monoclinic AgSbI₄ [P2/m, no. 10] was studied in r2SCAN+rVV10, where its conduction-band effective mass equals 0.37 m_e.